Calculated properties

r2SCAN+rVV10 predicts that a Cl atom (in Cl4Ta; bonded to Ta, and to Ir of the surface; Cl-Ta 2.79 Å, Cl-surface Ir 2.37 Å) of reacted TaCl5 (split into Cl4Ta (on Ir and O) and Cl (on Ir)) on Ir(111), with a quarter layer of O in fcc hollows (2×2) (coverage 0.98 per nm²) (remark: other products may be lower) has a vertical offset Δz from the highest non-H atom of the pre-adsorption surface of 1.1 Å. r2SCAN+rVV10 gives an F atom (in C4HF5; bonded to C; F-C 1.32 Å; one of 2 alike) of reacted hexafluorobutadiene (split into C4HF5 (with H from the slab, on N) and F (with no bond to the surface)) on AlN(0001) with 75% NH₂ and 25% NH₃ on the top-layer Al sites (θ = 1.00 nm⁻²) (remark: the slab has an unscreened polarization field; other products may be lower) a vertical offset Δz from the highest non-H atom of the pre-adsorption surface of 3.8 Å. r2SCAN+rVV10 predicts that a C atom (bonded to 3 F and C; C-F 1.34 to 1.35 Å, C-C 1.52 Å) of intact adsorbed hexafluoroacetylacetone (enol) on bare C54-TiSi2(001) (coverage 0.64 per nm²) (remark: the thin slab distorts; the surface is metastable, as it has a lower form) has a vertical offset Δz from the highest non-H atom of the pre-adsorption surface of 3.8 Å. r2SCAN+rVV10 predicts that a Cl atom (bonded to Ta; Cl-Ta 2.31 Å; one of 4 alike) of intact adsorbed TaCl5 on amorphous SiO2 with 4.1 Si-CH3 per nm² (coverage 0.69 per nm²) (remark: one small patch, and a learned potential made the glass) has a vertical offset Δz from the highest non-H atom of the pre-adsorption surface of 0.5 Å. r2SCAN+rVV10 gives an O atom (bonded to C, and to Hf of the surface; O-C 1.18 Å, O-surface Hf 2.43 Å) of intact adsorbed CoCp(CO)2 on hydroxylated m-HfO₂(1̄11) slab with 2.3 singly coordinated and 2.3 bridge-bonded OH groups per nm² of surface (θ = 0.76 nm⁻²) (remark: a bond of the surface opens) a vertical offset Δz from the highest non-H atom of the pre-adsorption surface of 0.5 Å. r2SCAN+rVV10 predicts that a Zr atom (in C9H17N2Zr; bonded to 2 N and 5 C, and to 2 O of the surface) of reacted ZrCp(NMe2)3 (split into C9H17N2Zr (on Mo and O) and C2H6N (on Mo)) on Mo(110) with half a monolayer of O adsorbed at three-fold hollows in a (2×1) pattern (θ = 0.89 nm⁻²) (remark: other products may be lower) has a vertical offset Δz from the highest non-H atom of the pre-adsorption surface of 1.9 Å. r2SCAN+rVV10 gives a Cl atom (bonded to Al of the surface; Cl-surface Al 2.12 Å) of the adsorbed product of the step HfCl3* → HfCl2* + Cl* (earlier: HfCl4 dissociates at its bond to Cl) on pristine α-Al₂O₃(0001) (θ = 0.73 nm⁻²) (remark: the product may have lower forms) a vertical offset Δz from the highest non-H atom of the pre-adsorption surface of 2.6 Å. r2SCAN+rVV10 gives an F atom (bonded to Ti; F-Ti 1.77 Å) of intact adsorbed TiF4 on CoSi₂(111) (bare, Si-Co-Si termination) (θ = 0.91 nm⁻²) a vertical offset Δz from the highest non-H atom of the pre-adsorption surface of 2.5 Å.